First-principles data

## Ru2Al3 (I4/mmm), dissolved Si, rich limits set by the pure elements or spontaneous vacancies, ignoring other compounds
r²SCAN results
remark: this method missed its lab check; may not be converged with the cell's size; this route is in doubt
Ru-rich equilibrium activation enthalpy of diffusion via V_Ru, with its most stable site as the zero of energy: 8.31 eV
equilibrium activation energy for diffusion by the Ru vacancy mechanism, relative to its most stable site (Al-rich limit): 3.20 eV

## RuAl (#221), Ir in solid solution, chemical potentials bounded by the elemental phases or spontaneous vacancy formation, competing compounds not considered
r²SCAN results
remark: this method missed its lab check
Ru-rich equilibrium activation enthalpy of diffusion via V_Ru, with its most stable site as the zero of energy: 4.26 eV
equilibrium activation energy for diffusion by the Ru vacancy mechanism, relative to its most stable site (Al-rich limit): 2.84 eV

## RuSi (Pm-3m), dissolved Y, rich limits set by the pure elements or spontaneous vacancies, ignoring other compounds
RPBE on r²SCAN geometries results
remark: the same calculation in r2SCAN missed its lab check; may not be converged with the cell's size; this route is in doubt
Ru-rich equilibrium activation enthalpy of diffusion via V_Ru, with its most stable site as the zero of energy: 5.72 eV
equilibrium activation energy for diffusion by the Ru vacancy mechanism, relative to its most stable site (Si-rich limit): 4.31 eV